DFT results

HSE06 hybrid DFT predicts that a P atom occupying a C lattice site (P_C) in CV2 in P-3m1 (1/9 substitution) has an average DOS within approximately ±0.4 eV of the Fermi level of 0.390 states/eV per atom.

vdW-DF2 gives a Mg atom occupying a Pb lattice site (MgPb) in LaPbPd in P31m (1/9 substitution) an average DOS within approximately ±0.4 eV of the Fermi level of 0.516 states/eV per atom.

HSEsol gives CoSi2Zr3 in Pnma an average DOS within approximately ±0.4 eV of the Fermi level of 0.473 states/eV per atom.

r2SCAN+SOC gives La substituting for Y in CaYSn2 in P4/mmm (25% La) an average DOS within approximately ±0.4 eV of the Fermi level of 0.556 states/eV per atom.

r2SCAN+D3(BJ) gives a neutral Ca-on-Cu antisite defect (CaCu) in CaCu2Pt3 in P6/mmm (periodic cell with 36 atoms) an average DOS within approximately ±0.4 eV of the Fermi level of 0.459 states/eV per atom.

DFT (PBEsol) predicts that a neutral C interstitial in HfMn4Ga in F-43m (24-atom cell) has an average DOS within approximately ±0.4 eV of the Fermi level of 1.171 states/eV per atom, a spin polarization near the Fermi level of 2.74 %, a total magnetization of the cell of 2.672 Bohr magnetons and a largest atomic spin magnetic moment of 0.695 Bohr magnetons.

vdW-DF-C09 gives La2Ir2O7 in Fd-3m an average DOS within approximately ±0.4 eV of the Fermi level of 0.413 states/eV per atom.

r2SCAN+SOC predicts that trigonal BaSi2 in P-3m1 has an average DOS within approximately ±0.4 eV of the Fermi level of 0.287 states/eV per atom.